DFT results

When a Ga dangling bond with three N back-bonds and added OH near the Si3N4 interface on the polar faces of GaN (at a depth of 0.6 Å in GaN, measured from interface 1 between its Ga face (0001) and Si3N4) is calculated with r2SCAN meta-GGA (remark: one site in one model; the site was built around H, so may be tight; a lower structure may be missing; its depth differs with its charge; not checked against measurements), the passivation reaction energy (negative = exothermic) with O2 and H2 molecules as reservoirs, EF at mid-gap of GaN is -3.32 eV and the passivation energy ΔE_pass with H2O as precursor and 1/2 H2 as by-product (negative = exothermic), EF at midgap of GaN is -0.84 eV.
We ran r2SCAN meta-GGA on a Si dangling bond (backed by one Ge, one O and one Si) with added OH near the interface of SiO2 on Si0.5Ge0.5(001) strained to Si (Si0.5Ge0.5 side of interface 2, d = 0.7 Å) (remark: one site in one model; the site was built around H, so may be tight; a lower structure may be missing; not checked against measurements) and found that its passivation reaction energy (negative = exothermic) with O2 and H2 molecules as reservoirs, EF at mid-gap of Si0.5Ge0.5 is -4.07 eV and its passivation energy ΔE_pass with H2O as precursor and 1/2 H2 as by-product (negative = exothermic), EF at midgap of Si0.5Ge0.5 is -1.59 eV.
When the Si_2O≡Si• dangling bond with added OH, near the HfSiO4/Si(001) interface (0.6 Å deep in Si, interface 2, bottom Si(001)/HfSiO4 interface) is calculated with HSE06 hybrid DFT (remark: one site in one model; the site was built around H, so may be tight; a lower structure may be missing; not checked against measurements), the ΔE_rxn for passivation against O2 and H2 molecules at a mid-gap EF of Si (negative exothermic) is -4.46 eV and the energy of the passivation reaction consuming H2O and liberating 1/2 H2, for a Fermi level in the middle of the Si gap (negative values exothermic) is -1.85 eV.